O_i near the a-HfO2/a-In3GaZn2O8 interface, 0.3 Å into the amorphous In3GaZn2O8 layer from interface #2, charge-0 geometry bonded to 1 Hf + 1 In + 1 O, charge--2 geometry bonded to 2 Hf + 1 In by DFT-HSE06 (remark: one site in one model; one charge is only metastable; the glass itself may hold the carrier; not converged with the cell's size; its depth differs with its charge; this method missed its lab check) → trap energy E_T − E_V for the 0/-1 transition, with respect to the a-In3GaZn2O8 valence band 2.81 eV, CTL (0/-1) depth below the a-In3GaZn2O8 CBM -0.55 eV, trap energy E_T − E_V for the 0/-1 transition, with respect to the a-HfO2 valence band 2.79 eV, CTL (0/-1) depth below the a-HfO2 CBM 2.77 eV
amorphous In-Ga-Zn oxide (In:Ga:Zn = 3:2:1), O atom (neighbours Ga at 1.82 Å (which has 4 O), Ga at 1.93 Å (4 O), In at 2.08 Å (5 O); 2.7 Å from the defect) at an O vacancy (charge +2; the missing O was bonded to 2 In and 1 Ga; nearest metals In at 2.0 Å, In at 2.4 Å, Ga at 2.6 Å, Ga at 3.0 Å and Ga at 3.4 Å) by LAK with a full core hole on r2SCAN geometries (remark: such values missed their lab check; a learned potential made the glass) → defect-induced shift of the same atom's O K-edge onset -0.22 eV, E_centroid(with defect) − E_centroid(without defect) for the same atom's O K-edge absorption -0.06 eV
a 6-atom Nb cluster on Al(111), unreacted with the surface by DFT-PBEsol (remark: the same calculation in r2SCAN+rVV10 missed its lab check; a larger cell may hold a lower, longer shape; rests on an intact structure that is metastable against reacting with the surface) → E(heaped or upright) − E(flat-lying) 0.24 eV
amino-functionalized (001) facet of monoclinic-phase HfO2, carrying 3.8 NH2 bridges and 3.8 OH bridges per nm², surface N atom (bonded to 3 H and Hf; 1.0 Å above the adsorbate-free surface's top heavy atom) beside reacted HF (split into F (on Hf) and H (on N)), surface concentration Γ = 0.95 nm⁻² by r2SCAN ΔSCF on r2SCAN+rVV10 geometries (remark: its lab check passed, but had no case like this; the surface is metastable, as it has a lower form; other products may be lower) → BE(N 1s) relative to E_vac of the surface prior to adsorption (single-line experimental calibration) 405.15 eV
amorphous phase of In-Ga-Zn-O with 2:3:1 cation stoichiometry, O atom (bonded to 2 In and 1 Ga at 1.91 to 2.05 Å), defect-free, melt-quenched sample 4 by r2SCAN with semicore states (remark: such values missed their lab check; a learned potential made the glass) → C_Q (e²qQ/h) of ¹⁷O 5.57 MHz
SiO2 on strain-free, (001)-oriented Si0.75Ge0.25, O atom (bonded to 2 Si at 1.59 to 1.66 Å with an angle of 132°; 3.4 Å from the defect's centre; 1.3 Å into the amorphous SiO2 from the interface) at a Ge dangling bond (backed by three Si) (charge -1; 0.4 Å into the Si0.75Ge0.25 from the interface) in a stack by HSE06 ΔSCF (remark: atoms' shifts narrowly missed their lab check; one small model of the interface; the alloy is an ordered stand-in) → ΔE_B(O 1s) referenced to the average line position inside the a-SiO2 layer without the defect -1.66 eV
amorphous In-Ga-Zn oxide (In:Ga:Zn = 1:4:1), O atom (bonded to 1 In and 2 Ga at 1.87 to 2.02 Å), defect-free, quenched sample 6 by LAK on r2SCAN geometries (remark: such values missed their lab check; a learned potential made the glass) → C_Q (e²qQ/h) of ¹⁷O 5.85 MHz
an interstitial N2 molecule in amorphous Ga-Zn oxide (Ga:Zn = 1:5), mean over sites beside voids by HSE06 + transition-state theory with r2SCAN prefactors (remark: a learned potential made the glass; not checked against measurements; a lower hop is often missed; one hop doesn't show how mobile it is) → log10 rate of the lowest-barrier N2 diffusion hop, in s⁻¹, charge state 0, T = 100 °C -7.6, log10 rate of the lowest-barrier N2 diffusion hop, in s⁻¹, charge state 0, T = 250 °C -1.7, log10 rate of the lowest-barrier N2 diffusion hop, in s⁻¹, charge state 0, T = 400 °C 1.5
monoclinic ZrO2 [P21/c], Ge on Zr's site next to Hf on Zr's site, charge -1, spin 1/2, about C1 symmetry, nucleus: Ge with 3 O at 1.84 to 1.87 Å, part of the defect and with the most spin by r2SCAN on HSE06 geometries (remark: this charge is never the stable one; the isotropic part lacks core polarization) → ⁷³Ge isotropic HF parameter a -1032 MHz, ⁷³Ge axial hyperfine parameter b (defined by A∥ = a + 2b) -15.2 MHz
H interstitial defect near the Al2O3–In0.5Ga0.5As(110) interface, 8.0 Å into the In0.5Ga0.5As from interface 2, the lower (110) face of In0.5Ga0.5As against Al2O3, bonded to 1 As at charge +1, bonded to 1 Ga at charge -1 by DFT-r2SCAN (remark: one site in one model; one charge is only metastable; its depth differs with its charge; the same calculation in HSE06 missed its lab check) → trap energy E_T − E_V for the +1/0 transition, with respect to the In0.5Ga0.5As valence band 0.81 eV, trap energy E_T − E_V for the +1/-1 transition, with respect to the In0.5Ga0.5As valence band 0.44 eV
amorphous phase of In-Ga-Zn-O with 4:1:1 cation stoichiometry, O atom (bonded to 3 In; 2.88 Å from the defect) at interstitial H (charge -1; as H on metal; nearest metals In at 1.8 Å, In at 3.1 Å, In at 3.4 Å, In at 3.5 Å and In at 3.5 Å) by HSE06 on r2SCAN geometries (remark: such values missed their lab check; a learned potential made the glass; usually not the lowest form at this charge) → C_Q (e²qQ/h) of ¹⁷O 5.39 MHz
Ti/Au(111) (single adatom) by r2SCAN+rVV10 (remark: the adatom is metastable, as it's lower once it enters or rearranges the surface) → d_min(adatom–Au) at the lowest-energy adsorption site 2.53 Å, vertical distance above the outermost atom of the clean surface, at the minimum-energy site 1.80 Å, Bader charge at the lowest-energy site 1.25 e, absolute Hirshfeld spin moment of the adatom at its most stable site 1.78 μ_B
aqueous oxidation of the Si-Si bond of SiF3-SiH2BH3⁻ (a cluster model of boron-doped silicon) by H2O2, extra explicit H2O: 3, etchant: 1 mol/L, reaction type: multistep oxidation by DLPNO-CCSD(T)/CBS//B3LYP-D4 plus ωB97M-V/SMD solvation (remark: this method missed its lab check; the change with temperature is unreliable) → common logarithm of the transition-state theory (TST) rate per bond per second in 1 molar etchant at 80 °C -2.5
near-interface V_O at the 4H-SiC(0001)/Al2O3 interface, 2.9 Å into the amorphous Al2O3 from interface 1, the Si face, (0001), of 4H-SiC against Al2O3, total charge +1, reaction: H in the O vacancy → the vacancy + H on a nearby anion by r2SCAN + harmonic transition-state theory (remark: one path at one site in one model; only H's modes are counted; no tunnelling; not checked against measurements) → factor by which the forward reaction is faster with hydrogen than with deuterium at 125 °C 2.1, factor by which the forward reaction is faster with hydrogen than with deuterium at 400 °C 1.7, hydrogen/deuterium rate ratio of the back reaction at 125 °C 4.4, hydrogen/deuterium rate ratio of the back reaction at 400 °C 2.6
OH-terminated a-Al2O3 with 3.6 HF/nm² adsorbed (rearranged structure), removal of one surface atom as AlF3(g), lateral cell area of 1.11 nm² by HSE06//r2SCAN+rVV10 (remark: not checked against measurements; a rebuilt layer, which a real surface needn't reach; an upper bound; one patch of a glass that a learned potential made) → energy cost of removal at the easiest site found, with any ligands abstracted from the surface 3.90 eV
H-saturated Si0.5Ge0.5(100)-(2×1) with one H per dimerized surface atom, band of the N-C stretch of CH2 bonded to C and N (mixed with the C-C stretch of CH3 bonded to C; the lower in wavenumber of 2 such; one mode per cell) at the reacting site after the step Si-H* + Hf(NEtMe)4 → Si-Hf(NEtMe)3* + HNEtMe, lateral cell size 1.2 nm² by rev-vdW-DF2 (remark: one random arrangement of the alloy; the product may have lower forms) → harmonic vibrational frequency 865 cm^-1
Si2N2O [Cmc21], Mn on Si's site, charge -2, spin 5/2, about C1 symmetry, nucleus: N with 2 Si at 1.64 Å and 1 Mn at 2.02 Å, 2.02 Å from the atom with the most spin by PBEsol on HSE06 geometries → ¹⁴N Fermi contact hyperfine constant 1.42 MHz, ¹⁴N dipolar HFCC A_dip (A∥ = A_iso + 2A_dip) 0.46 MHz, e²Qq/h (¹⁴N) 1.10 MHz, net spin within the atom's Voronoi cell 0.097 electrons
an O vacancy with added F near the interface of amorphous Hf0.5Zr0.5O2 on amorphous SiO2, 1.2 Å into the amorphous Hf0.5Zr0.5O2 from interface 1 by HISS (remark: one site in one model; a nearby site is lower; a lower state of another sort isn't counted; a lower structure may be missing; not checked against measurements) → reaction energy for defect passivation using F2 molecules as source or sink of atoms, Fermi level at the middle of the amorphous Hf0.5Zr0.5O2 band gap (exothermic negative) -4.78 eV, passivation reaction energy at the midgap Fermi level of amorphous Hf0.5Zr0.5O2, HF consumed and 1/2 H2 formed (negative if exothermic) -1.74 eV
HfZrO4 [Pc], N on O's site, on the O site with 2 Hf + 1 Zr neighbours at a mean 2.11 Å, net spin 1 μB at charge +2 and 0 μB at charge +1, in a metastable form at charge +1 by DFT-HSE06 (remark: such values missed their lab check) → spectral width of the emission at T = 0 K (e⁻ capture, initial q = +2) 0.55 eV
gas-phase ligand exchange via proton transfer AlH(CH3)2 + (CH3)2NNH2 → Al(CH3N(CH3)NH)(CH3)2 + H2 by transition-state theory with Eckart tunneling on r2SCAN-D4//ωB97X-D3(BJ) (remark: the same calculation in ωB97M-V missed its lab check on rates) → log10 rate constant (cm3 molecule-1 s-1, 100 °C, high-P limit) -12.4, log10 rate constant (cm3 molecule-1 s-1, 200 °C, high-P limit) -13.0, log10 rate constant (cm3 molecule-1 s-1, 300 °C, high-P limit) -13.3, log10 rate constant (cm3 molecule-1 s-1, 400 °C, high-P limit) -13.5
RhSi (rhodium silicide) [Pnma], migration of the vanadium interstitial, lattice constants ordered as b < a < c by optB86b-vdW on r2SCAN geometries (remark: not checked against measurements) → activation energy for migration in the [010] direction 0.88 eV, migration energy in the (100) plane 0.88 eV, migration energy for three-dimensional diffusion 1.24 eV, formation energy of the highest transition state for V migration, referenced to bulk V 3.82 eV
adsorbed NH2 on clean GaP(110), molecular adsorption, coverage 0.80 nm⁻² by r2SCAN+rVV10 → adsorbate net charge from Bader analysis -0.50 e, VL shift upon adsorption -0.17 eV, absolute Hirshfeld spin moment of the adsorbate 0.07 μ_B
hydrogen interstitial (H_i) in amorphous In-Ti oxide with In:Ti = 5:1, site average, O bonded to 3×In + 1×Ti by DFT-r2SCAN (remark: a learned potential made the glass; not checked against measurements) → energy relative to the mean O site, charge state +1 0.16 eV
amorphous phase of In-Ga-Zn-O with 2:1:1 cation stoichiometry, O atom (bonded to 3 In and 1 Ga; 3.47 Å from the defect) at an O vacancy with one H 2.6 Å away (charge -1; as H on metal; the missing O was bonded to 3 In; the metals nearest to the vacant site are In at 1.7 Å, In at 1.8 Å, In at 2.3 Å, In at 3.1 Å and Ga at 3.4 Å) by HSE06 on r2SCAN geometries (remark: such values missed their lab check; a learned potential made the glass; it may ionize in a larger cell; metals trap two of the electrons, and in HSE06 such forms are almost never as stable as charge +1) → C_Q (e²qQ/h) of ¹⁷O -1.33 MHz